Calculated properties

| crystal | space group | system | theory | result | experimental value |
|---|---|---|---|---|---|
| Ni6Ge2Si | P-62m | - | DFT-PBE | G-modulus 38.1 GPa; tensile modulus 105 GPa | - |
| AgIO3 | P212121 | - | DFT (r2SCAN) | magnetic moment per atom 0.00 μB/atom | - |
| CuBaSF | P4/nmm | - | DFT-PBE | calculated band gap E_g 1.61 eV | band gap 3.2 eV (P4/nmm, 298 K, bulk, undoped) |
| GdCo3B (gadolinium cobalt boride) | Pm-3m | - | DFT (r2SCAN) | magnetic moment per atom 1.17 μB/atom | - |
| Ho4O7BCl | P21/c | - | r2SCAN+rVV10 | bulk modulus B 132 GPa | - |
| K2Mo3Se7 (potassium molybdenum selenide) | P321 | - | DFT (r2SCAN) | ΔE_f -0.84 eV atom⁻¹ | - |
| Cu2GaTe3 | Cc | - | r2SCAN+rVV10 | G-modulus 20 GPa; tensile modulus 54 GPa | - |
| C40 VSi2 | P6222 | - | DFT-PBE | magnetic moment per atom 0.00 μB/atom | - |
| cubic SrCsCl3 | Pm-3m | treated as non-magnetic | DFT (r2SCAN) | ΔE_f -2.62 eV atom⁻¹ | - |
| LaCuSb2 (lanthanum copper antimonide) | P4/nmm | treated as non-magnetic | DFT (r2SCAN) | mass density 7.37 g cm⁻³; E_coh 4.06 eV atom⁻¹; density of states at the Fermi energy 0.367 per eV per atom | - |
| RuLiO2F2 | I41md | - | DFT (r2SCAN) | maximal altermagnetic spin-splitting energy 1.06 eV; avg. altermagnetic splitting ΔE_avg 0.238 eV; energy of the lowest non-altermagnetic order relative to the lowest altermagnetic order 83.1 meV per magnetic atom | - |
| VMnFeSi (vanadium manganese iron silicide) | P4/nmm | - | DFT-PBE | cell volume per atom 11.1 Å3/atom | - |
| Na2MnN2 (sodium manganese nitride) | P-3m1 | - | r2SCAN+rVV10 | ΔE_f -0.23 eV atom⁻¹ | - |
| CuAsF7 | Imma | - | DFT-PBE | maximum on-site magnetic moment 0.65 Bohr magnetons; net magnetization 0.00 T; magnetic energy difference ΔE = E_other − E_FM (lowest-energy other order) -29 meV per magnetic atom | - |
| Cs2CuRhBr6 (cesium copper rhodium bromide) | Fm-3m | - | DFT (r2SCAN) | electronic part of the relative permittivity at the r²SCAN level 9.33 | - |
| CsK2As (cesium potassium arsenide) | Fm-3m | - | r2SCAN+rVV10 | G-modulus 11 GPa; tensile modulus 27 GPa | - |
| NaLiGeO3 | Cc | - | hybrid DFT (HSE06) | calculated band gap E_g 5.23 eV | - |
| Fe3Cu3Ge2S10 | P1 | - | DFT (r2SCAN) | maximum on-site magnetic moment 3.43 Bohr magnetons; net magnetization 0.00 T; magnetic energy difference ΔE = E_other − E_FM (lowest-energy other order) -338 meV per magnetic atom | - |
| ordered BrClO | Imma | - | rev-vdW-DF2 | magnetic moment per atom 0.00 μB/atom | - |
| Na2CuN | Pnma | - | hybrid DFT (HSE06) | magnetic moment per atom 0.00 μB/atom | - |
| Y2NiPd3In2 intermetallic | P-4m2 | - | DFT (r2SCAN) | bulk modulus B 114 GPa | - |
| AgPtBr5 | P-1 | - | hybrid DFT (HSE06) | calculated direct gap E_g^dir 1.51 eV | - |
| K2HfCl6 (potassium hafnium chloride) | I4/m | - | HSEsol | magnetic moment per atom 0.00 μB/atom | - |
| Ta2LaO5N | P4/mmm | - | DFT (r2SCAN) | cell volume per atom 13.9 Å3/atom | - |